Calculated properties

Task: estimate the PBEsol result for In3AuBa2 [Cm] (at p = 8 GPa) (remark: without LO-TO splitting).
Answer: highest optical phonon frequency at Γ 175 1/cm

Q: What does r2SCAN give for K2CsCl3 [P-3m1] (remark: without LO-TO splitting)?
A: The highest optical phonon frequency at Γ is 178 1/cm.